Calculated properties

* α-AlF3 (space group R-3c), Be on Al's site: r²SCAN distance from the Be atom to its nearest neighbour, F (charge 0) 1.55 Å, displacement of the Be atom from the lattice site (charge 0) 0.34 Å, distance from the Be atom to its nearest neighbour, F (charge -1) 1.76 Å, displacement of the Be atom from the lattice site (charge -1) 0.01 Å